compound  system  method  remark  initial-state O 1s binding-energy shift caused by the defect (mean over 2 atoms 3.5 Å from the defect's centre, the higher in value of 2 sorts there) [eV]  initial-state Si 2p binding-energy shift caused by the defect (one atom 3.5 Å from the defect's centre) [eV]  initial-state O 1s binding-energy shift caused by the defect (one atom 3.6 Å from the defect's centre) [eV]
o-Hf0.5Zr0.5O2(100)/a-SiO2 heterostructure  interstitial H (charge +1; 2.1 Å into the amorphous SiO2 from the interface; nearest its centre are H at 0.0 Å, O at 1.0 Å and O at 2.1 Å) in a stack  PBEsol on HSE06 geometries  atoms' shifts narrowly missed their lab check; one small model of the interface; the alloy is an ordered stand-in  0.30  0.27  0.24